Calculated properties

- ZrN [P63/mmc]: DFT-r2SCAN density of states within about 0.2 eV of the Fermi level 0.270 states/eV per atom, mean Fermi velocity 4.861 10⁵ m/s, shear modulus (Hill average) 152.9 GPa, Young's modulus (Hill average) 383.3 GPa, elastic constant C11 501.8 GPa, elastic constant C12 147.4 GPa; vs measured: ZrN (NaCl type, Fm-3m): shear modulus 159 GPa; ZrN (fcc, Fm-3m): Young's modulus 510 GPa
- MnCd$_{3}$Se$_{4}$ [P$\bar{4}$2m]: AM05 (remark: doubtful: it includes the strain energy of another functional's geometry) formation energy -0.50 eV per atom
- LaMoN$_{3}$ [P2$_{1}$/m]: DFT-HSE06 formation energy -0.91 eV per atom
- ordered Si$_{0.5}$Ge$_{0.5}$O$_{2}$ [P1], under biaxial strain of -0.5% in the (100) plane: DFT-PBEsol static dielectric constant 5.6
- ScRh$_{2}$PtB [P4/mmm]: PET-OMat-S (machine-learned potential) (remark: without LO-TO splitting) highest zone-center phonon 610 cm⁻¹
- MgGaP [P4/nmm]: PBEsol+D3(BJ) formation energy -0.34 eV per atom
- V$_{6}$AlZn [Amm2]: PET-OMat-S (machine-learned potential) formation energy -0.07 eV per atom
- LaPtNiZn [R3m]: PET-OMat-S (machine-learned potential) lowest optical phonon at the zone centre (negative if imaginary) 77.94 cm⁻¹